Computed values

Compound & System & Functional & C 2p contribution to the orbital occupied by the extra electron in the fragmented anion [%] & O 2p contribution to the orbital occupied by the extra electron in the fragmented anion [%] & Portion of the attached electron's MO in the fragmented anion not spanned by the occupied free-atom shells [%] & Root-mean-square (RMS) radius of the attached electron's orbital in the fragmented anion [Å] \\
\hline
gaseous Pt(CO)2(thf) & name: dicarbonyl(tetrahydrofuran)platinum & ωB97M-V//ωB97X-D3(BJ) & 64 & 23 & 13 & 2.4 \\